First-principles data

aluminum nitride (AlN) [F-43m, cubic] by r²SCAN → hydrostatic charge constant (d_h) 0.0 pC/N, highest piezoelectric charge constant in shear 2.6 pC/N, highest piezoelectric coupling k² for thickness-shear vibration 1.8 %
zinc nitride fluoride (Zn2NF) [Pna2_1, orthorhombic] by r²SCAN → hydrostatic charge constant (d_h) 9.1 pC/N, minimum principal converse piezoelectric coefficient d with the field along the polar axis -0.1 pC/N, highest piezoelectric charge constant in shear 5.4 pC/N